Calculated properties

trigonal BaSi2 / rVV10 / density of states within about 0.4 eV of the Fermi level 0.320 states/eV per atom
monoclinic Sn6Se4S (C2, monoclinic) / HSE06 / density of states within about 0.4 eV of the Fermi level 0.264 states/eV per atom
trigonal V10Ge7 (vanadium germanide) (P-31m, trigonal) / PBEsol / density of states within about 0.4 eV of the Fermi level 0.791 states/eV per atom
Sc2PBi (R3m), neutral Sc vacancy (site 1 of 2), 28-atom cell / PBEsol / density of states within about 0.4 eV of the Fermi level 0.592 states/eV per atom